{"compound": "Ce2Zr2O7 pyrochlore", "experiment": "density 6.18 g/cm³ (pyrochlore)", "method": "r2SCAN", "crystallographic density Dx [g/cc]": 6.15, "formation energy with respect to competing phases [meV per atom]": -40, "cohesive energy Ec [eV per atom]": 7.33}
{"compound": "AlTe", "space_group": "P63/mmc", "method": "HSE06+D3", "net spin moment [Bohr magnetons per atom]": 0.00}
{"compound": "BaY2NiO5 (013) surface", "space_group": "Immm", "method": "band alignment (HSE06, as a correction to r2SCAN+U+rVV10)", "remark": "from the mean of two faces 0.6 eV apart; about 1.0 eV less on a face of like energy", "E_CBM − E_CBM(InP) for the most stable facet in HSE06 [eV]": 2.67}
{"compound": "Hf3ZrN4", "space_group": "Pm-3m", "method": "r2SCAN", "shear modulus [GPa]": 165, "modulus of elasticity in tension [GPa]": 413}
{"compound": "Ca7Mg24BeO32", "space_group": "Cm", "method": "r2SCAN0", "calculated energy gap [eV]": 7.26}
{"compound": "Cd2TeS", "space_group": "Pmc2_1", "method": "HSE06", "calculated energy gap [eV]": 1.53}
{"compound": "Zn3TeS2", "space_group": "Cc", "method": "r2SCAN", "bulk modulus [GPa]": 66}
{"compound": "La9Ni2In3", "space_group": "P-3m1", "method": "r2SCAN", "crystallographic density Dx [g/cc]": 6.41, "formation energy with respect to competing phases [meV per atom]": 82, "cohesive energy Ec [eV per atom]": 4.05, "D(EF) [per eV per atom]": 1.09}
{"compound": "AuCd7Sb16 (231) surface", "space_group": "I222", "method": "r2SCAN+rVV10", "γ_surf [J/m²]": 0.47}
{"compound": "PuNi2Ga", "space_group": "P63/mmc", "method": "r2SCAN", "volume per atom [Å3/atom]": 16.5}
{"compound": "Si2Te (010) surface", "space_group": "Cmcm", "method": "r2SCAN+U+rVV10", "γ_surf [J/m²]": 0.17}
{"compound": "Dy4CrGa12", "space_group": "Im-3m", "method": "r2SCAN", "bulk modulus [GPa]": 81}
{"compound": "Sm2Se2S", "space_group": "Pnma", "method": "r2SCAN+rVV10", "volume per atom [Å3/atom]": 24.8}
{"compound": "MgGeSb2", "space_group": "I-42d", "method": "r2SCAN", "net spin moment [Bohr magnetons per atom]": 0.00}
{"compound": "V3Zn", "space_group": "Pm-3n", "method": "OFR2", "crystallographic density Dx [g/cc]": 6.81, "D(EF) [per eV per atom]": 1.24}
{"compound": "Sr3Ir", "space_group": "Cmcm", "method": "optB86b-vdW", "energy barrier for interlayer sliding [meV Å⁻²]": 12.91, "sliding barrier ΔE_slide (larger value if there are two inequivalent gaps) [meV Å⁻²]": 12.91}
{"compound": "CaZrV2O8", "space_group": "C2/c", "method": "r2SCAN+rVV10", "volume per atom [Å3/atom]": 12.7}
{"compound": "NiRhAs6", "space_group": "C2/m", "method": "r2SCAN", "bulk modulus [GPa]": 114}
{"compound": "Sc2SiSe", "space_group": "Cmcm", "method": "HSE06", "net spin moment [Bohr magnetons per atom]": 0.00}
{"compound": "YAg3Cl6", "space_group": "C2/m", "method": "HSE06", "calculated lowest direct bandgap [eV]": 3.76}
{"compound": "Ba6Ru3O12Cl2", "space_group": "P-3m1", "method": "r2SCAN", "maximum local moment m_max [μB]": 1.37, "magnetisation μ0M [T]": 0.00, "energy by which FM order is favored over the best competing order [meV per magnetic atom]": -26}
{"compound": "Hf2GaN (10-10) surface", "space_group": "P6_3/mmc", "method": "r2SCAN", "γ_surf [J/m²]": 1.67}
{"compound": "Ca3Ga3Si2 (021) surface", "space_group": "Cmcm", "method": "r2SCAN", "γ_surf [J/m²]": 0.84}
{"compound": "AlB2-type NbB2 (10-11) surface", "experiment": "NbB2 (P6/mmm): work function 3.65 eV (probably effective work function, type uncertain, thermionic emission)", "method": "r2SCAN", "work function φ [eV]": 4.36}
{"compound": "Rb2TiO3 (101) surface", "space_group": "Cmcm", "method": "r2SCAN+rVV10", "γ_surf [J/m²]": 0.63}
{"compound": "CsPrSe2", "space_group": "R-3m", "method": "r2SCAN+rVV10", "shear modulus [GPa]": 22, "modulus of elasticity in tension [GPa]": 54}
{"compound": "KCa(CO3)F", "space_group": "P-6m2", "system": "(11-20) surface", "method": "r2SCAN", "γ_surf [J/m²]": 0.54}
{"compound": "Sc11Ga20ReO48", "space_group": "F222", "method": "r2SCAN", "net spin moment [Bohr magnetons per atom]": 0.00}
{"compound": "WSb2O6", "space_group": "C2/m", "method": "r2SCAN+rVV10", "formation energy [eV per atom]": -1.76}
{"compound": "Ca3N2", "space_group": "R-3c", "method": "r2SCAN+rVV10", "net spin moment [Bohr magnetons per atom]": 0.00}
{"compound": "BaGaAlSe4", "space_group": "P4/nbm", "method": "HSE06", "calculated lowest direct bandgap [eV]": 3.20, "calculated band-gap energy (incl. SOC) [eV]": 2.71}
{"compound": "Hf3Se2", "space_group": "P63/mmc", "system": "(10-12) surface", "method": "r2SCAN+D4", "work function φ [eV]": 3.49}